Simulation summary

RPBE//r²SCAN+rVV10 run on bare TiN(100), reaction WF6 → WF5* + F*, 1.16 nm² cell (remark: r2SCAN+rVV10 missed its lab check on barriers; the path was followed in a higher electronic state) finished: ΔE‡ (from the adsorbed state) = 0.47 eV, transition-state energy relative to the separated reactants = -0.86 eV